{"compound": "thermal ALD of HfSi on Si-terminated HfSi(210) (axes b < c < a) from Hf(N(CH3)2)4, then Si3H8", "system": "doses: 10 Pa for 2 s then 100 Pa for 10 s, with 5 s purges", "method": "a mean-field microkinetic model on r2SCAN+rVV10//rev-vdW-DF2 (worse than guessing on published processes)", "remark": "this model missed its lab check; growth from the precursor alone may be false; the model has no sink for the precursor's carbon, so any that stays limits growth; saturation is unsure, as dense layers rebuild the surface; no growth of HfSi, with solid C favoured; that may be false, as this functional puts deposition too far uphill", "net growth per cycle (GPC) of Hf at 200 °C [atoms/nm²]": 0.00, "net growth per cycle (GPC) of Si at 200 °C [atoms/nm²]": 0.00, "net growth per cycle (GPC) of Hf at 300 °C [atoms/nm²]": 0.068, "net growth per cycle (GPC) of Si at 300 °C [atoms/nm²]": 0.14}